Calculated properties

According to PET-OMat-S (machine-learned potential), Zr3Ir2PdAl3 (P-62m) has a volume of 17.7 Å3/atom.
At the vdW-DF3-opt1 level, VCr (Imma) shows a volume of 12.0 Å3/atom.
According to SevenNet-l3i5 (machine-learned potential), W3Au (Pm-3n) (-1.6% uniaxial strain along [111]) has a volume of 16.5 Å3/atom.
At the PBEsol level, Al7PAs2Sb4 (R3m) shows a volume of 26.1 Å3/atom.